Formula & Case & Method & Remark & Result \\
\hline
unsupported (110) nanosheet of 10 cation layers taken from cubic rock-salt MgO (Fm-3m) & 2×2 surface unit cell, area 50 Å², NH$_3$ adsorbed on both sides, 2 on each & LDA on r2SCAN+rVV10 geometries & not checked against measurements; sensitive to the arrangement of H & unsigned vacuum potential jump ΔV$_{vac}$ between opposite faces 0.01 eV \\
freestanding (110)-oriented tetragonal ZrO$_2$ (P42/nmc) thin film with a thickness of 6 cation layers & O exchanged for NH on both surfaces at 1 per 26 Å² each, indexed to lattice parameters 3.6, 3.6 and 5.2 Å & PBEsol on r2SCAN+rVV10 geometries & not checked against measurements; it may have no barrier to the lower form; sensitive to the arrangement of H; only metastable & unsigned vacuum potential jump ΔV$_{vac}$ between opposite faces 0.01 eV \\
a free-standing (100) film of 6 cation layers cut from antipolar orthorhombic (Pbca) Hf0.5Zr0.5O2 & indexed on a 10.0 × 5.2 × 5.1 Å cell, Hf and Zr in alternate planes, with 1 H2O taken up on each face per 27 Å² cell & r2SCAN on r2SCAN+rVV10 geometries & not checked against measurements; sensitive to the arrangement of H & unsigned vacuum potential jump ΔV$_{vac}$ between opposite faces 0.00 eV \\
a free-standing (110) film of 8 cation layers cut from monoclinic (P21/c) HfO2 & with 3 HCl taken up on each face per 38 Å² cell & r2SCAN+rVV10 & not checked against measurements; some molecules are loosely bound and turn easily; sensitive to the arrangement of H & unsigned vacuum potential jump ΔV$_{vac}$ between opposite faces 0.04 eV; ionization potential change ΔI compared with the bare slab (bulk valence band top to vacuum level, both faces averaged) 2.60 eV \\
self-supporting (001)-cut sheet of tetragonal anatase (I41/amd) TiO$_2$ made up of 6 layers of cations & 2×2 surface unit cell, area 57 Å², HCl adsorbed on both sides, 3 on each & PBEsol on r2SCAN+rVV10 geometries & not checked against measurements; sensitive to the arrangement of H & unsigned vacuum potential jump ΔV$_{vac}$ between opposite faces 0.03 eV \\
C2/m β-Ga$_2$O$_3$ as a free-standing (100) film of 6 cation layers & indexed with a = 12.2 Å, b = 3.0 Å, c = 5.8 Å, (2×1) slab, each surface with 1 adsorbed H$_2$O per 35 Å² & PBEsol on r2SCAN+rVV10 geometries & not checked against measurements; sensitive to the arrangement of H & unsigned vacuum potential jump ΔV$_{vac}$ between opposite faces 0.01 eV \\
a free-standing (01-12) film of 8 cation layers cut from α (corundum, R-3c) Al2O3 & indexed on a 4.8 × 4.8 × 13.0 Å cell, with 1 NH3 taken up on each face per 24 Å² cell & r2SCAN on r2SCAN+rVV10 geometries & not checked against measurements; sensitive to the arrangement of H & unsigned vacuum potential jump ΔV$_{vac}$ between opposite faces 0.01 eV \\
substrate-free film of 6 cation layers cut parallel to (10$\bar{1}$0) from a wurtzite-type ZnO crystal (P63mc) & 2×1 surface unit cell, area 34 Å², HF adsorbed on both sides, 3 on each & r2SCAN on r2SCAN+rVV10 geometries & not checked against measurements; sensitive to the arrangement of H & unsigned vacuum potential jump ΔV$_{vac}$ between opposite faces 0.02 eV \\